Computed values

Na3SnO3(NH2) (P-1) | r2SCAN meta-GGA | density: 3.29 g/cm³ | energy above competing phases: 107 meV/atom | cohesive energy: 3.66 eV/atom
ZnSiAsP (No. 24) | r2SCAN meta-GGA | formation energy: -0.3 eV per atom
BiMgSe₂I (No. 12) | HSE06 hybrid DFT | theoretical least direct gap: 2.32 eV
Ag₈PtIn₇Te₈Se₈ (No. 1) | r²SCAN+rVV10 | density: 6.17 g/cm³ | energy above competing phases: 80 meV/atom | cohesive energy: 3.20 eV/atom
Ba₄ZnO (No. 12) | r2SCAN meta-GGA | volume: 41 Å³ per atom
Ag₂Ga₂Te₃Se (No. 5) | HSE06 with spin-orbit coupling where it matters, at 300 K | density-of-states mass of the holes in HSE06: 0.36 mₑ
Be₁₆GeSi₁₅As₃₂ (No. 82) | r²SCANh | theoretical band gap with spin-orbit coupling: 1.69 eV | density: 4.17 g/cm³ | energy above competing phases: 0 meV/atom
KNbTeO6 (P-31c) | r2SCAN meta-GGA | density: 4.13 g/cm³ | energy above competing phases: 60 meV/atom | cohesive energy: 4.94 eV/atom